Computed values

Sn4P7N in R3 was studied in r2SCAN meta-GGA (remark: doubtful: the cell and its end members may not have kept one structure), where its energy of mixing ΔE_mix (reference states: SnN2 and SnP2, both in space group Pa-3) equals 58.94 meV per atom. Sn2PN3 in P2_1, no. 4 was studied in WC (remark: doubtful: it includes the strain energy of another functional's geometry), where its energy of mixing ΔE_mix (reference states: SnN2 and SnP2, both in space group Pa-3) equals 133.9 meV per atom.